[ωB97M-V/SMD//B3LYP-D4] aqueous reaction between the HF2⁻ anion and Si(SiH3)3-H (a cluster analogue of silicon) that breaks the Si–H bond, extra explicit waters: 2, etchant: 1 M, mechanism: associative (remark: this method missed its lab check): Gibbs energy of the reactant complex relative to the separated reactants (25 °C) = 31.8 kJ/mol, Gibbs energy of the first transition state relative to the separated reactants (Si-F forms, 25 °C) = 73.5 kJ/mol, Gibbs energy of the intermediate relative to the separated reactants (adduct, 25 °C) = 65.0 kJ/mol, Gibbs energy of the product complex relative to the separated reactants (25 °C) = -37.1 kJ/mol
[ωB97M-V/SMD//B3LYP-D4] wet-etch step in which HF in water breaks the Si-O bond of the SiO2 cluster model SiF3-OSiH3, extra explicit waters: 4, etchant: 1 M, mechanism: associative (remark: this method missed its lab check): Gibbs energy of the reactant complex relative to the separated reactants (25 °C) = 22.7 kJ/mol, Gibbs energy of the first intermediate relative to the separated reactants (adduct, 25 °C) = -5.1 kJ/mol, Gibbs energy of the second transition state relative to the separated reactants (Si-O forms, 25 °C) = 12.1 kJ/mol, Gibbs energy of the second intermediate relative to the separated reactants (adduct, 25 °C) = 3.5 kJ/mol, Gibbs energy of the third intermediate relative to the separated reactants (adduct, 25 °C) = -8.1 kJ/mol, Gibbs energy of the fourth transition state relative to the separated reactants (Si-O breaks, 25 °C) = 18.5 kJ/mol
[ωB97M-V/SMD//B3LYP-D4] the aqueous cleavage of the In-P bond of In(OH)2(H2O)-PH2 (a cluster model of InP) by acid hydrolysis with H3O⁺, 4 further explicit waters, etchant at 1 mol/L, hydrolysis (remark: this method missed its lab check; includes the metal's uptake of water; the metal may hold too few waters): Gibbs energy of the reactant complex relative to the separated reactants (25 °C) = -47.9 kJ/mol, Gibbs energy of the first transition state relative to the separated reactants (H transfer, 25 °C) = 48.0 kJ/mol, Gibbs energy of the intermediate relative to the separated reactants (with the bond whole and no new group other than water on the metal, 25 °C) = -19.6 kJ/mol, Gibbs energy of the second transition state relative to the separated reactants (In-P breaks, 25 °C) = -11.9 kJ/mol, Gibbs energy of the product complex relative to the separated reactants (25 °C) = -25.1 kJ/mol
[ωB97M-V/C-PCM//B3LYP-D4] the aqueous cleavage of the Zn-O bond of Zn(OH)(H2O)2-OZn(OH)(H2O)2 (a cluster model of an oxide of In, Ga, Zn or Sn, such as IGZO or ITO) by Cl⁻, 3 further explicit waters, etchant at 1 mol/L, a path on which the metal first binds the new group (remark: this method missed its lab check; includes the metal's uptake of water; the metal may hold too few waters; forms with a further bridge, which can be much lower, were left out): Gibbs energy of the reactant complex relative to the separated reactants (25 °C) = -17.1 kJ/mol, Gibbs energy of the intermediate relative to the separated reactants (with the bond whole and a new group other than water on the metal, 25 °C) = -46.5 kJ/mol
[ωB97M-V/C-PCM//B3LYP-D4] aqueous reaction between the OH⁻ anion and SiH(SiH3)(OH)-H (a cluster analogue of silicon) that breaks the Si–H bond, extra explicit waters: 3, etchant: 1 M, mechanism: associative (remark: this method missed its lab check): Gibbs energy of the reactant complex relative to the separated reactants (25 °C) = -16.9 kJ/mol, Gibbs energy of the first transition state relative to the separated reactants (Si-O forms, 25 °C) = 31.3 kJ/mol, Gibbs energy of the first intermediate relative to the separated reactants (adduct, 25 °C) = 8.1 kJ/mol, Gibbs energy of the second transition state relative to the separated reactants (Si-H breaks, 25 °C) = 34.1 kJ/mol, Gibbs energy of the second intermediate relative to the separated reactants (with the bond broken and a new group on the center, 25 °C) = 10.0 kJ/mol, Gibbs energy of the product complex relative to the separated reactants (25 °C) = -88.6 kJ/mol
[LC-ωPBE-D3(BJ)/SMD//B3LYP-D4] aqueous acid attack by H3O⁺ on cluster-modeled low-k organosilicate (Si(OH)3-CH3) with hydrolytic Si-C bond rupture, dissociative reaction path, 1 M etchant, 6 added explicit waters (remark: this method missed its lab check; probably too high, as the hydronium must stay beside the bond): Gibbs energy of the reactant complex relative to the separated reactants (25 °C) = 23.8 kJ/mol, Gibbs energy of the first transition state relative to the separated reactants (Si-C breaks and H transfer, 25 °C) = 175.7 kJ/mol, Gibbs energy of the first intermediate relative to the separated reactants (with the bond broken and nothing in its place, 25 °C) = 147.6 kJ/mol, Gibbs energy of the second transition state relative to the separated reactants (H transfer, 25 °C) = 147.5 kJ/mol, Gibbs energy of the second intermediate relative to the separated reactants (with the bond broken and nothing in its place, 25 °C) = 134.1 kJ/mol, Gibbs energy of the product complex relative to the separated reactants (25 °C) = -55.6 kJ/mol
[ωB97M-V/SMD//B3LYP-D4] aqueous-phase Ge-O bond scission by H3PO4 in the SiGe oxide model cluster Ge(OH)3-OSiH3, microsolvated with 1 extra H2O, 1 mol·L⁻¹ etchant, associative (via adduct) (remark: this method missed its lab check): Gibbs energy of the reactant complex relative to the separated reactants (25 °C) = 16.0 kJ/mol, Gibbs energy of the first transition state relative to the separated reactants (Ge-O forms, 25 °C) = 21.6 kJ/mol, Gibbs energy of the first intermediate relative to the separated reactants (adduct, 25 °C) = 13.9 kJ/mol, Gibbs energy of the second transition state relative to the separated reactants (H transfer, 25 °C) = 41.9 kJ/mol, Gibbs energy of the second intermediate relative to the separated reactants (adduct, 25 °C) = 29.9 kJ/mol, Gibbs energy of the third transition state relative to the separated reactants (Ge-O breaks, 25 °C) = 36.4 kJ/mol
[r²SCAN-D4/SMD//B3LYP-D4] the aqueous cleavage of the Ge-O bond of GeH2(SiH3)-OH (a cluster model of SiGe) by water, 3 further explicit waters, in pure water, associative path (remark: this method missed its lab check): Gibbs energy of the reactant complex relative to the separated reactants (25 °C) = 11.6 kJ/mol, Gibbs energy of the intermediate relative to the separated reactants (adduct, 25 °C) = 90.7 kJ/mol, Gibbs energy of the product complex relative to the separated reactants (25 °C) = 10.2 kJ/mol
[ωB97M-V/C-PCM//B3LYP-D4] aqueous Ge–Si oxidation reaction between H2SO5 and the GeH(OH)2–SiH3 molecular cluster model of SiGe, nonconcerted oxidation, 3 additional explicit H₂O, 1 M preformed etchant complex (remark: this method missed its lab check): Gibbs energy of the reactant complex relative to the separated reactants (25 °C) = 4.4 kJ/mol, Gibbs energy of the first transition state relative to the separated reactants (Si-O forms and 2 H transfers, 25 °C) = 78.4 kJ/mol, Gibbs energy of the first intermediate relative to the separated reactants (with the bond whole, 25 °C) = 75.1 kJ/mol, Gibbs energy of the second transition state relative to the separated reactants (Ge-Si breaks and H transfer, 25 °C) = 79.0 kJ/mol, Gibbs energy of the second intermediate relative to the separated reactants (with the bond broken and nothing in its place, 25 °C) = -13.7 kJ/mol, Gibbs energy of the third transition state relative to the separated reactants (Ge-O forms, O-O breaks and 3 H transfers, 25 °C) = 38.4 kJ/mol
[PBE0-D3(BJ)/SMD//B3LYP-D4] reaction of H3O⁺(aq) with the SiO2 model cluster Si(OSiH3)F2-OSiH3 that hydrolyzes the Si–O bond, microsolvated with 1 extra H2O, 1 mol·L⁻¹ etchant, associative (via adduct) (remark: this method missed its lab check; with so few waters the separated reactants lie too high, so the etchant seems too reactive): Gibbs energy of the reactant complex relative to the separated reactants (25 °C) = 39.8 kJ/mol, Gibbs energy of the first intermediate relative to the separated reactants (adduct, 25 °C) = 91.4 kJ/mol, Gibbs energy of the second transition state relative to the separated reactants (H transfer, 25 °C) = 108.0 kJ/mol, Gibbs energy of the second intermediate relative to the separated reactants (adduct, 25 °C) = 92.3 kJ/mol, Gibbs energy of the third intermediate relative to the separated reactants (adduct, 25 °C) = 92.5 kJ/mol, Gibbs energy of the third transition state relative to the separated reactants (H transfer, 25 °C) = 104.6 kJ/mol
[PBE0-D3(BJ)/SMD//B3LYP-D4] the aqueous oxidation of the Ge-Si bond of GeH2(SiH3)-SiH3 (a cluster model of SiGe) by H2O2, 6 further explicit waters, etchant at 1 mol/L, multistep oxidation (remark: this method missed its lab check): Gibbs energy of the reactant complex relative to the separated reactants (25 °C) = 27.3 kJ/mol, Gibbs energy of the first transition state relative to the separated reactants (Si-O forms, 25 °C) = 88.8 kJ/mol, Gibbs energy of the first intermediate relative to the separated reactants (with the bond whole, 25 °C) = 84.1 kJ/mol, Gibbs energy of the second transition state relative to the separated reactants (Ge-Si breaks, 25 °C) = 120.7 kJ/mol, Gibbs energy of the second intermediate relative to the separated reactants (with the bond broken and nothing in its place, 25 °C) = 100.6 kJ/mol, Gibbs energy of the third transition state relative to the separated reactants (Ge-O forms, O-O breaks and H transfer, 25 °C) = 123.3 kJ/mol
[LC-ωPBE-D3(BJ)/SMD//B3LYP-D4] wet-etch step in which HF in water breaks the Ti-O bond of the TiO2 cluster model Ti(OH)3-OTi(OH)3, 6 extra explicit H2O, [etchant] = 1 M, incoming ligand coordinates to the metal first (remark: this method missed its lab check; includes the metal's uptake of water; the metal may hold too few waters; forms with a further bridge, which can be much lower, were left out): Gibbs energy of the reactant complex relative to the separated reactants (25 °C) = -13.1 kJ/mol, Gibbs energy of the first transition state relative to the separated reactants (Ti-F forms, 25 °C) = 15.4 kJ/mol, Gibbs energy of the intermediate relative to the separated reactants (with the bond whole and a new group other than water on the metal, 25 °C) = -38.8 kJ/mol, Gibbs energy of the second transition state relative to the separated reactants (Ti-O breaks, 25 °C) = -9.2 kJ/mol, Gibbs energy of the product complex relative to the separated reactants (25 °C) = -16.6 kJ/mol
[ωB97M-V/SMD//B3LYP-D4] cleavage of the Si-N bond in Si(NH2)(OH)2-N(SiH3)2 (Si3N4 cluster model) by aqueous HF in the presence of H3PO4, associative mechanism, 3 additional explicit waters, preformed etchant complex at 1 mol/L (remark: this method missed its lab check): Gibbs energy of the reactant complex relative to the separated reactants (25 °C) = -11.3 kJ/mol, Gibbs energy of the first transition state relative to the separated reactants (Si-F forms and H transfer, 25 °C) = 0.3 kJ/mol, Gibbs energy of the first intermediate relative to the separated reactants (adduct, 25 °C) = -33.7 kJ/mol, Gibbs energy of the second transition state relative to the separated reactants (H transfer, 25 °C) = -16.4 kJ/mol, Gibbs energy of the second intermediate relative to the separated reactants (adduct, 25 °C) = -22.2 kJ/mol, Gibbs energy of the third transition state relative to the separated reactants (Si-N breaks, 25 °C) = -5.9 kJ/mol
[ωB97M-V/C-PCM//B3LYP-D4] oxidation reaction of Ge(SiH3)3-SiH3 (cluster representation of SiGe) at its Ge–Si bond with the aqueous H2O2/F⁻ system, nonconcerted oxidation, 3 additional explicit H₂O, 1 M preformed etchant complex (remark: this method missed its lab check): Gibbs energy of the reactant complex relative to the separated reactants (25 °C) = 30.2 kJ/mol, Gibbs energy of the first transition state relative to the separated reactants (Si-F forms, 25 °C) = 58.2 kJ/mol, Gibbs energy of the intermediate relative to the separated reactants (with the bond whole, 25 °C) = 28.7 kJ/mol, Gibbs energy of the second transition state relative to the separated reactants (Ge-O forms, Si-O forms, Ge-Si breaks and O-O breaks, 25 °C) = 85.5 kJ/mol, Gibbs energy of the product complex relative to the separated reactants (25 °C) = -364.1 kJ/mol
[r²SCAN-D4/SMD//B3LYP-D4] wet-etch step in which H3PO4 in water breaks the Si-O bond of the SiO2 cluster model SiF3-OSi(OH)3, extra explicit waters: 2, etchant: 1 M, mechanism: associative (remark: this method missed its lab check): Gibbs energy of the reactant complex relative to the separated reactants (25 °C) = 4.3 kJ/mol, Gibbs energy of the first transition state relative to the separated reactants (Si-O forms, 25 °C) = 10.4 kJ/mol, Gibbs energy of the first intermediate relative to the separated reactants (adduct, 25 °C) = -5.9 kJ/mol, Gibbs energy of the second transition state relative to the separated reactants (Si-O forms, 25 °C) = 21.1 kJ/mol, Gibbs energy of the second intermediate relative to the separated reactants (adduct, 25 °C) = 13.2 kJ/mol, Gibbs energy of the third transition state relative to the separated reactants (2 H transfers, 25 °C) = 37.4 kJ/mol
[ωB97M-V/SMD//B3LYP-D4] aqueous Ge–Si oxidation reaction between H2SO5 and the Ge(SiH3)2(OH)–SiH3 molecular cluster model of SiGe, extra explicit H2O: 3, etchant: 1 M and preassociated, oxidation: single-step (remark: this method missed its lab check): Gibbs energy of the reactant complex relative to the separated reactants (25 °C) = 7.9 kJ/mol, Gibbs energy of the transition state relative to the separated reactants (Ge-O forms, Si-O forms, Ge-Si breaks, O-O breaks and 2 H transfers, 25 °C) = 77.3 kJ/mol, Gibbs energy of the product complex relative to the separated reactants (25 °C) = -439.1 kJ/mol
[LC-ωPBE-D3(BJ)/SMD//B3LYP-D4] aqueous SiF3-OSi(OH)3 + H2O2 reaction (Si–O cleaved, etchant O–O bond preserved, SiO2 cluster model), extra explicit waters: 3, etchant: 1 M, mechanism: associative (remark: this method missed its lab check): Gibbs energy of the reactant complex relative to the separated reactants (25 °C) = 20.2 kJ/mol, Gibbs energy of the first transition state relative to the separated reactants (Si-O forms and H transfer, 25 °C) = 29.0 kJ/mol, Gibbs energy of the first intermediate relative to the separated reactants (adduct, 25 °C) = 23.1 kJ/mol, Gibbs energy of the second transition state relative to the separated reactants (Si-O forms, 25 °C) = 57.9 kJ/mol, Gibbs energy of the second intermediate relative to the separated reactants (adduct, 25 °C) = 42.7 kJ/mol, Gibbs energy of the third transition state relative to the separated reactants (H transfer, 25 °C) = 48.2 kJ/mol
[r²SCAN-D4/SMD//B3LYP-D4] HF2⁻ attack on a Si(OSiH3)F2-OSiH3 cluster representing SiO2 with Si–O bond rupture in aqueous medium, no explicit water beyond the model, etchant concentration 1 mol·L⁻¹, associative mechanism (remark: this method missed its lab check; with so few waters the separated reactants lie too high, so the etchant seems too reactive): Gibbs energy of the reactant complex relative to the separated reactants (25 °C) = 5.6 kJ/mol, Gibbs energy of the first transition state relative to the separated reactants (Si-F forms, 25 °C) = 6.8 kJ/mol, Gibbs energy of the first intermediate relative to the separated reactants (adduct, 25 °C) = -13.3 kJ/mol, Gibbs energy of the second transition state relative to the separated reactants (Si-F forms and H transfer, 25 °C) = 48.8 kJ/mol, Gibbs energy of the second intermediate relative to the separated reactants (adduct, 25 °C) = -7.2 kJ/mol, Gibbs energy of the third intermediate relative to the separated reactants (adduct, 25 °C) = -13.5 kJ/mol
[r²SCAN-D4/SMD//B3LYP-D4] the aqueous cleavage of the Si-O bond of SiF3-OAl(OH)3⁻ (a cluster model of a silicate of Al) by H3PO4, 3 further explicit waters, etchant at 1 mol/L, associative path (remark: this method missed its lab check; includes the metal's uptake of water; the metal may hold too few waters; forms with a further bridge, which can be much lower, were left out): Gibbs energy of the reactant complex relative to the separated reactants (25 °C) = -24.4 kJ/mol, Gibbs energy of the first transition state relative to the separated reactants (Si-O forms, 25 °C) = 1.8 kJ/mol, Gibbs energy of the first intermediate relative to the separated reactants (adduct, 25 °C) = -11.6 kJ/mol, Gibbs energy of the second intermediate relative to the separated reactants (adduct, 25 °C) = 1.9 kJ/mol, Gibbs energy of the third transition state relative to the separated reactants (Si-O forms, 25 °C) = 10.4 kJ/mol, Gibbs energy of the third intermediate relative to the separated reactants (adduct, 25 °C) = -14.1 kJ/mol
[ωB97M-V/SMD//B3LYP-D4] aqueous cleavage of the Si-O bond of SiF-O at a corner of the cage Si4O6, whose other corners bear H (a cluster model of SiO2) by water (helped by H3PO4), extra explicit waters: 3, etchant: 1 M, mechanism: associative (remark: this method missed its lab check): Gibbs energy of the reactant complex relative to the separated reactants (25 °C) = 24.0 kJ/mol, Gibbs energy of the first transition state relative to the separated reactants (Si-O forms, 25 °C) = 34.0 kJ/mol, Gibbs energy of the first intermediate relative to the separated reactants (adduct, 25 °C) = 24.3 kJ/mol, Gibbs energy of the second transition state relative to the separated reactants (2 H transfers, 25 °C) = 40.5 kJ/mol, Gibbs energy of the second intermediate relative to the separated reactants (adduct, 25 °C) = 27.9 kJ/mol, Gibbs energy of the third transition state relative to the separated reactants (Si-O breaks and H transfer, 25 °C) = 30.0 kJ/mol
[r²SCAN-D4/SMD//B3LYP-D4] aqueous In–P oxidation reaction between H2O2 and the In(OH)2(H2O)–PH2 molecular cluster model of InP, 1 M etchant, +2 explicit H2O, multi-step oxidation (remark: this method missed its lab check; includes the metal's uptake of water; the metal may hold too few waters): Gibbs energy of the reactant complex relative to the separated reactants (25 °C) = -23.4 kJ/mol, Gibbs energy of the first transition state relative to the separated reactants (P-O forms, O-O breaks and H transfer, 25 °C) = 49.1 kJ/mol, Gibbs energy of the first intermediate relative to the separated reactants (with the bond whole and no new group other than water on the metal after the oxidant has split, 25 °C) = -329.9 kJ/mol, Gibbs energy of the second intermediate relative to the separated reactants (with the bond whole and a new group other than water on the metal after the oxidant has split, 25 °C) = -337.4 kJ/mol, Gibbs energy of the third transition state relative to the separated reactants (2 H transfers, 25 °C) = -321.8 kJ/mol, Gibbs energy of the third intermediate relative to the separated reactants (with the bond whole and a new group other than water on the metal after the oxidant has split, 25 °C) = -334.7 kJ/mol
[ωB97M-V/SMD//B3LYP-D4] aqueous-phase H3PO4 attack cleaving the Ta–N linkage of the TaO(OH)2-NHTaO(OH)2 cluster representing an oxidized tantalum nitride surface, 3 extra explicit H2O, [etchant] = 1 M, incoming ligand coordinates to the metal first (remark: this method missed its lab check; includes the metal's uptake of water; the metal may hold too few waters; forms with a further bridge, which can be much lower, were left out): Gibbs energy of the reactant complex relative to the separated reactants (25 °C) = -106.0 kJ/mol, Gibbs energy of the first transition state relative to the separated reactants (Ta-O forms, 25 °C) = -98.9 kJ/mol, Gibbs energy of the first intermediate relative to the separated reactants (with the bond whole and a new group other than water on the metal, 25 °C) = -149.0 kJ/mol, Gibbs energy of the second transition state relative to the separated reactants (Ta-O forms, 25 °C) = -122.3 kJ/mol, Gibbs energy of the second intermediate relative to the separated reactants (with the bond whole and a new group other than water on the metal, 25 °C) = -155.2 kJ/mol, Gibbs energy of the product complex relative to the separated reactants (25 °C) = -184.0 kJ/mol
[r²SCAN-D4/SMD//B3LYP-D4] wet-etch step in which HF in water breaks the In-N bond of the InN cluster model In(OH)2(H2O)-NHIn(OH)2(H2O), 3 extra explicit H2O, [etchant] = 1 M, incoming ligand coordinates to the metal first (remark: this method missed its lab check; includes the metal's uptake of water; the metal may hold too few waters; forms with a further bridge, which can be much lower, were left out): Gibbs energy of the reactant complex relative to the separated reactants (25 °C) = -73.4 kJ/mol, Gibbs energy of the second transition state relative to the separated reactants (In-N breaks and H transfer, 25 °C) = -23.3 kJ/mol, Gibbs energy of the product complex relative to the separated reactants (25 °C) = -93.0 kJ/mol
[ωB97M-V/SMD//B3LYP-D4] Si-Si bond rupture of SiHF-Si under attack by F⁻ (with NH4⁺) in aqueous solution, on an edge of a ten-atom cage of silicon with H caps, as on a (100) face (cluster model), associative mechanism, 3 additional explicit waters, preformed etchant complex at 1 mol/L (remark: this method missed its lab check): Gibbs energy of the reactant complex relative to the separated reactants (25 °C) = 6.6 kJ/mol, Gibbs energy of the first intermediate relative to the separated reactants (adduct, 25 °C) = 1.2 kJ/mol, Gibbs energy of the second intermediate relative to the separated reactants (with the bond broken and a new group on the center, 25 °C) = 46.5 kJ/mol, Gibbs energy of the third intermediate relative to the separated reactants (with the bond broken and a new group on the center, 25 °C) = 48.4 kJ/mol, Gibbs energy of the fourth transition state relative to the separated reactants (H transfer, 25 °C) = 53.4 kJ/mol, Gibbs energy of the product complex relative to the separated reactants (25 °C) = -83.4 kJ/mol
[PBE0-D3(BJ)/SMD//B3LYP-D4] Si–C bond-breaking reaction between H2O and the organosilicate low-k model compound Si(OH)3-CH3 in the aqueous phase, no additional explicit H2O molecules, 1 mol/L etchant, direct route without an adduct (remark: this method missed its lab check): Gibbs energy of the reactant complex relative to the separated reactants (25 °C) = 6.7 kJ/mol, Gibbs energy of the transition state relative to the separated reactants (Si-O forms, Si-C breaks and H transfer, 25 °C) = 202.5 kJ/mol, Gibbs energy of the product complex relative to the separated reactants (25 °C) = -72.0 kJ/mol
[LC-ωPBE-D3(BJ)/SMD//B3LYP-D4] the aqueous oxidation of the Si-H bond of Si(SiH3)3-H (a cluster model of silicon) by H2O2, 2 further explicit waters, etchant at 1 mol/L, multistep oxidation (remark: this method missed its lab check): Gibbs energy of the reactant complex relative to the separated reactants (25 °C) = 26.6 kJ/mol, Gibbs energy of the first transition state relative to the separated reactants (Si-O forms, 25 °C) = 132.1 kJ/mol, Gibbs energy of the intermediate relative to the separated reactants (adduct, 25 °C) = 125.8 kJ/mol, Gibbs energy of the second transition state relative to the separated reactants (H-O forms, Si-H breaks and O-O breaks, 25 °C) = 161.9 kJ/mol, Gibbs energy of the product complex relative to the separated reactants (25 °C) = -383.5 kJ/mol
[LC-ωPBE-D3(BJ)/SMD//B3LYP-D4] aqueous cleavage of the Si-O bond of Si-OH at a corner of the cage Si4O6, whose other corners bear H (a cluster model of SiO2) by H3PO4, extra explicit waters: 3, etchant: 1 M, mechanism: associative (remark: this method missed its lab check): Gibbs energy of the reactant complex relative to the separated reactants (25 °C) = 8.2 kJ/mol, Gibbs energy of the first transition state relative to the separated reactants (Si-O forms, 25 °C) = 40.1 kJ/mol
[ωB97M-V/C-PCM//B3LYP-D4] neutral Si–O bond hydrolysis in SiF3–OSiH3 (SiO2 cluster model) in water, associative route in pure H₂O, 2 explicit waters in addition to the reactants (remark: this method missed its lab check): Gibbs energy of the reactant complex relative to the separated reactants (25 °C) = 21.7 kJ/mol, Gibbs energy of the first intermediate relative to the separated reactants (adduct, 25 °C) = 14.6 kJ/mol, Gibbs energy of the second transition state relative to the separated reactants (H transfer, 25 °C) = 35.2 kJ/mol, Gibbs energy of the second intermediate relative to the separated reactants (adduct, 25 °C) = 28.8 kJ/mol, Gibbs energy of the third transition state relative to the separated reactants (H transfer, 25 °C) = 33.4 kJ/mol, Gibbs energy of the third intermediate relative to the separated reactants (adduct, 25 °C) = 30.2 kJ/mol
[ωB97M-V/SMD//B3LYP-D4] HF2⁻ attack on a Ga(NH2)2(NH3)-NHGa(NH2)2(NH3) cluster representing GaN with Ga–N bond rupture in aqueous medium, 3 extra explicit H2O, [etchant] = 1 M, incoming ligand coordinates to the metal first (remark: this method missed its lab check; includes the metal's uptake of water; the metal may hold too few waters; forms with a further bridge, which can be much lower, were left out): Gibbs energy of the reactant complex relative to the separated reactants (25 °C) = -118.7 kJ/mol, Gibbs energy of the first transition state relative to the separated reactants (Ga-F forms, 25 °C) = -83.6 kJ/mol, Gibbs energy of the intermediate relative to the separated reactants (with the bond whole and a new group other than water on the metal, 25 °C) = -104.8 kJ/mol, Gibbs energy of the second transition state relative to the separated reactants (Ga-N breaks, 25 °C) = -66.3 kJ/mol, Gibbs energy of the product complex relative to the separated reactants (25 °C) = -111.1 kJ/mol
[ωB97M-V/C-PCM//B3LYP-D4] neutral Sn–O bond hydrolysis in Sn(OH)F2–OSn(OH)3 (SnO2 cluster model) in water, hydrolysis pathway, in pure water, 3 extra water molecules treated explicitly (remark: this method missed its lab check; includes the metal's uptake of water; the metal may hold too few waters; forms with a further bridge, which can be much lower, were left out): Gibbs energy of the reactant complex relative to the separated reactants (25 °C) = -155.8 kJ/mol, Gibbs energy of the transition state relative to the separated reactants (Sn-O breaks, 25 °C) = -102.1 kJ/mol, Gibbs energy of the product complex relative to the separated reactants (25 °C) = -120.3 kJ/mol
[r²SCAN-D4/SMD//B3LYP-D4] Si–Si backbond rupture by NH2O⁻ in an aqueous medium at a Si(111) site modeled as a SiF-Si corner of a Si10 cage with H termination, extra explicit waters: 3, etchant: 1 M, mechanism: associative (remark: this method missed its lab check): Gibbs energy of the reactant complex relative to the separated reactants (25 °C) = 24.0 kJ/mol, Gibbs energy of the first transition state relative to the separated reactants (Si-O forms, 25 °C) = 28.7 kJ/mol, Gibbs energy of the first intermediate relative to the separated reactants (adduct, 25 °C) = -17.7 kJ/mol, Gibbs energy of the second transition state relative to the separated reactants (Si-O forms and Si-Si breaks, 25 °C) = 39.2 kJ/mol, Gibbs energy of the second intermediate relative to the separated reactants (with the bond broken and a new group on the center, 25 °C) = 23.7 kJ/mol, Gibbs energy of the third transition state relative to the separated reactants (H transfer, 25 °C) = 14.9 kJ/mol
[ωB97M-V/C-PCM//B3LYP-D4] aqueous cleavage of the Si-O bond of Si(OH)2-O in the ring Si(OH)2O(SiH2O) (a cluster model of strained SiO2) by F⁻ with NH4⁺, associative mechanism, 3 additional explicit waters, preformed etchant complex at 1 mol/L (remark: this method missed its lab check): Gibbs energy of the reactant complex relative to the separated reactants (25 °C) = 5.1 kJ/mol, Gibbs energy of the first transition state relative to the separated reactants (Si-F forms, 25 °C) = 19.1 kJ/mol, Gibbs energy of the intermediate relative to the separated reactants (adduct, 25 °C) = -37.9 kJ/mol, Gibbs energy of the second transition state relative to the separated reactants (Si-O breaks, 25 °C) = -32.8 kJ/mol, Gibbs energy of the product complex relative to the separated reactants (25 °C) = -82.8 kJ/mol